| compound | case | functional | remark | mean adsorption energy per O atom, O taken from gaseous H2O minus H2, negative if exothermic [eV] |
|---|---|---|---|---|
| atomic O overlayer on Pt(111) | 10.6 O atoms/nm² | rev-vdW-DF2 | this method missed its lab check on pure metals; the layer reconstructs the surface, and other reconstructions may be lower | 1.51 |